Calculated properties

formula & theory & Ru-C distance in the transition state (breaking bond) [Å] & magnitude of the transition state's imaginary frequency (rigid slab) [cm-1] & net Bader charge on the adsorbate in the transition state [e] & zero-point correction to the forward barrier [eV] \\
\hline
scission of surface-bound Ru(CH$_2$CHCHCH$_2$)(CO) into surface-bound Ru(CO) and CH$_2$CHCHCH$_2$ on Ru(0001) & rev-vdW-DF2 & 3.20 & 36 & -0.56 & -0.04 \\